Calculations on Sr2Ni2GeO7 in P21 with r2SCAN meta-GGA yield a largest atomic spin magnetic moment of 1.890 Bohr magnetons.